formula & space group & method & remark & Co8Pt–Fe8Pt mixing energy (I4/mmm endmembers as reference) [meV atom⁻¹] \\
\hline
PtCo4Fe4 & Imm2, no. 44 & HSE06 & doubtful: it includes the strain energy of another functional's geometry & 12.67 \\
PtCo2Fe6 & Immm, no. 71 & r²SCAN & doubtful: the cell and its end members may not have kept one structure & -82.82 \\